Simulation summary

amorphous oxide with a metal composition of In:Ga:Zn = 1:3:6, O atom (neighbours Ga at 1.82 Å (which has 4 O), Ga at 1.90 Å (3 O), Zn at 1.97 Å (4 O); 2.62 Å from the defect) at an O vacancy holding one H (charge +1; as H on metal; the missing O was bonded to 1 Ga and 2 Zn; nearest metals Zn at 1.8 Å, Ga at 1.8 Å, Ga at 2.8 Å, Zn at 2.9 Å and Zn at 3.4 Å) | r2SCAN meta-GGA (remark: not checked against measurements; a learned potential made the glass; without the cell's charged background, about 0.2 eV higher per unit of positive charge; with the core hole its sign may differ) | initial-state ΔBE(O 1s) vs. the O mean in the defect-free film -0.18 eV | initial-state O 1s core-level shift (CLS) from the same atom's binding energy in the pristine structure 0.21 eV
a-Ga-Zn-O (cation ratio Ga:Zn = 5:1), O atom (neighbours Ga at 1.85 Å (which has 4 O), Ga at 1.86 Å (5 O), Ga at 1.92 Å (5 O)), defect-free, quenched sample 5 | r2SCAN meta-GGA (remark: not checked against measurements; a learned potential made the glass) | initial-state ΔBE(O 1s) vs. the O mean in the defect-free film -0.29 eV